According to SevenNet-0+D3(BJ) (machine-learned potential), AlIn3O4Cl4 [Fmm2] has a formation energy of -1.74 eV per atom.
At the HSE06+BSE level, CdAlSiN3 [P21] (+3% (100) biaxial strain) shows a refractive index at 589 nm with excitons of 2.329.
At the PBEsol0+SOC level, fergusonite LuNbO4 [C2/c] (-1% biaxial strain in the (001) plane) shows a lowest optical phonon at the zone centre (negative if imaginary) of 119.8 cm⁻¹.
At the MACE-MPA-0 (machine-learned potential) level, Ta4NbMoC3 [P3m1] (remark: without LO-TO splitting) shows a highest zone-center phonon frequency of 586 cm⁻¹.
At the MACE-MPA-0 (machine-learned potential) level, MgCd2As2 [P-3m1] shows an elastic constant C44 of 9.25 GPa, a Poisson's ratio (Hill average) of 0.397, a longitudinal speed of sound in a polycrystal of 3.252 km/s, a transverse speed of sound in a polycrystal of 1.344 km/s and an elastic Debye temperature of 159.0 K.
At the PET-OMAD-S (machine-learned potential) level, ZrVAg [P4/nmm] shows a bulk modulus of 116 GPa.
According to MACE-MPA-0 (machine-learned potential), CoPt5Cu6 [P-62m] has a formation energy of -0.10 eV per atom.
At the SG4 level, MgCdTe2 [P-4m2] (+2.4% biaxial strain in the (001) plane) shows a volume of 34.1 Å³ per atom.
According to HSE06, Ba2ScRuO6 [Fm-3m] (remark: not the ground state) has a formation energy of -2.58 eV per atom.
At the HSE06+D3(BJ) level, NbS2 [R-3m] ((0001)-plane biaxial strain: -1.5%, cell clamped out of plane) shows a density of states within about 0.2 eV of the Fermi level of 0.410 states/eV per atom, a mean Fermi velocity of 6.164 10⁵ m/s, an energy relative to the unstrained cell of 5.959 meV/atom and a mean in-plane stress, positive in tension of -3.589 GPa.
According to r2SCAN+D3(BJ), SnF2Cl2 [P2/c] (pressure: 4.5 GPa) has a lowest optical phonon at the zone centre (negative if imaginary) of 75.65 cm⁻¹.
At the rVV10 level, Sn2As2Te5 [P-3m1] (-1% (0001) biaxial strain) shows a volume of 31.0 Å³ per atom.
According to HSE06, LaRh2B2N [I4/mmm] has a density of states within about 0.2 eV of the Fermi level of 0.126 states/eV per atom.
At the rVV10 level, W2SnS3Se3 [Cm] (-0.8% biaxial strain in the (001) plane) (remark: without LO-TO splitting) shows a highest zone-center phonon frequency of 352 cm⁻¹.
According to LAK, Ru2PtNi [Cmmm] (+2.4% biaxial strain in the (100) plane, other dimensions held) has a density of states within about 0.2 eV of the Fermi level of 1.564 states/eV per atom, a mean Fermi velocity of 3.424 10⁵ m/s, an energy relative to the unstrained cell of 24.93 meV/atom and a mean in-plane stress, positive in tension of 11.39 GPa.
According to MS1, Ca3PbS4 [P4/mmm] (pressure: 2 GPa) has a volume of 23.8 Å³ per atom.